Simulation summary

crystal & system & functional & remark & result \\
\hline
Ge(100)-(2×1)-H phase with all dimers doubly occupied as H–Ge–Ge–H & loss peak (mostly the Ge-H stretch of GeH bonded to three Ge) in the infrared difference spectrum (after less before, reacting groups only, field normal to the surface, 20 cm-1 line width) of the step Ge-H* + MoO2Cl2 → Ge-MoO2Cl* + HCl, 1.3 nm² surface cell & r2SCAN+rVV10 & not checked against measurements; this method's intensities are noisy on Si and Ge, and weak ones by twofold or more; the product may have lower forms & infrared intensity lost (per cell, as that of one line of the same height) 85 km/mol \\
Cl–Pb pair (neutral atoms, isolated) & zero of energy at infinitely separated atoms, lowest electronic state obtained & scalar-relativistic Hartree-Fock & not checked against measurements; lacks spin-orbit coupling, which matters here & interaction energy (1.6 Å apart) 14.40 eV; interaction energy (1.8 Å apart) 4.557 eV; interaction energy (2 Å apart) 0.059 eV; interaction energy (2.2 Å apart) -1.808 eV \\